First-principles data

palladium (Fm-3m), I–vacancy complex, exposed to HI and H2 at 1 bar each, equilibrium vacancy population, compound formation suppressed by RPBE on rescaled r2SCAN geometries (remark: not checked against measurements; run without spin, though r2SCAN would give the crystal moments) -> log10 of the iodine solubility (atoms per host atom) at 100 °C -16.9, log10 of the iodine solubility (atoms per host atom) at 400 °C -11.4, log10 of the iodine solubility (atoms per host atom) at 800 °C -8.8